Computed values

1. SnTiO₄ in I4̄m2, conduction electrons: r²SCAN + SOC thermoelectric power (TEP) at 600 K with doping of 1e+18 per cubic centimetre -665 μV K⁻¹, thermoelectric power (TEP) at 600 K with doping of 1e+19 per cubic centimetre -467 μV K⁻¹, thermoelectric power (TEP) at 600 K with doping of 1e+20 per cubic centimetre -269 μV K⁻¹, thermoelectric power (TEP) at 600 K with doping of 1e+21 per cubic centimetre -82 μV K⁻¹
2. SrMgH4 in Cmc21, holes: r²SCAN + SOC thermoelectric power (TEP) at 600 K with doping of 1e+18 per cubic centimetre 582 μV K⁻¹, thermoelectric power (TEP) at 600 K with doping of 1e+19 per cubic centimetre 386 μV K⁻¹, thermoelectric power (TEP) at 600 K with doping of 1e+20 per cubic centimetre 204 μV K⁻¹, thermoelectric power (TEP) at 600 K with doping of 1e+21 per cubic centimetre 94 μV K⁻¹